Computed values

amorphous InGaZnO4 (a-InGaZnO4), Zn atom (bonded to 4 O; 3.92 Å from the defect) at an O vacancy holding one H (charge +1; as H on metal; the missing O was bonded to 1 In, 1 Ga and 2 Zn; nearest metals Ga at 2.0 Å, Zn at 2.2 Å, Zn at 2.4 Å, In at 3.0 Å and Ga at 3.1 Å) / DFT-r2SCAN (remark: such values missed their lab check; a learned potential made the glass) / quadrupole coupling C_Q of ⁶⁷Zn 27.8 MHz / field-gradient asymmetry η 0.20
amorphous SiO2 with a surface OH concentration of 4.1 × 10¹⁴ cm⁻², etch step (*O)3SiF + HCOOH(g) → (*O)2SiF(OCHO) + *OH (HCOOH breaking the Si-O back bond), at the Si that starts bonded to F at 1.59, O at 1.60, O at 1.61 and O at 1.63 Å, whose 1.63 Å bond breaks, 1.45 nm² cell / transition-state theory on RPBE//r²SCAN+rVV10 (remark: r2SCAN+rVV10 missed its lab check on barriers; one patch of a glass that a learned potential made; one site of one small amorphous model; the reference surface relaxed to a lower form; the surface is metastable, as it has a lower form) / log10 of the rate of crossing the barrier in s⁻¹ (from the gas at 1 Torr, per free site, 250 °C) -11.4 / log10 of the rate of crossing the barrier in s⁻¹ (from the gas at 1 Torr, per free site, 600 °C) -6.6